orthorhombic GaNa2F5(0 0 1) surface in Cmcm, #63 by r²SCAN -> E_vac − E_VBM 8.6 eV
cubic Al2CuIr in Fm-3m, #225 by r2SCAN+rVV10 -> formation energy with respect to competing phases 86 meV atom⁻¹, density of states at the Fermi energy 0.34 per eV per atom
monoclinic Nb2O5 in P21/c, #14 by r²SCAN -> average surface energy of the equilibrium crystal shape 0.73 J m⁻², dominant facet family's share of the equilibrium crystal shape (ECS) area 45 %, degree of flatness of the equilibrium particle shape 1.1, elongation of the Wulff shape 1.04, Wulff shape sphericity Ψ 0.85, formation energy E_f of 5 nm NPs -2.770 eV per atom
tetragonal MgAg2GeSe4 in P-42m, #111 by HSE06 with spin-orbit coupling -> offset of the lowest direct bandgap above the fundamental bandgap (HSE06 hybrid functional with spin–orbit interaction) 0.19 eV, spin–orbit lowering of the HSE06 gap Eg 0.09 eV
tetragonal Ti2Ba3O5Br2 in I4/mmm, #139 by r2SCAN+rVV10 -> E_f -3.0 eV per atom
cubic Al7GaCu4Ni4 in P-43m, #215, neutral V_{Cu}, Cu-rich by r²SCAN -> formation energy E_f 0.1 eV
hexagonal VLa3O7 in P63, #173 by r²SCAN -> calculated band gap 3.1 eV
rhombohedral ordered Rb0.5Na1.5O in R-3m, #166 by HSE -> calculated minimum direct band gap 2.32 eV
tetragonal BeHg3S4 in I-42m, #121 by r²SCAN -> calculated minimum direct band gap 0.79 eV
monoclinic NaTl2CdP3O12 in C2/c, #15 by r2SCAN+rVV10 -> bulk modulus K 75 GPa
trigonal Co2Si5(0001) surface in P-3m1, #164 by the study of adsorption in HSE06 (starting from r2SCAN's structures) -> hydrogen adsorption energy calculated with the HSE06 hybrid functional -0.51 eV, sulfur adsorption energy calculated with the HSE06 hybrid functional -0.13 eV, HSE06 adsorption energy of H relative to that of S -0.38 eV
rhombohedral Li2SiB3 in R-3m, #166 by HSE -> calculated minimum direct band gap 2.15 eV